{"compound": "GeTiO4", "space_group": "Cmmm", "system": "vanadium replacing titanium, on 1 of 4 sublattice sites", "method": "PBEsol", "net spin moment of the cell [μB]": 0.999, "largest spin moment on one atom [μB]": 0.813}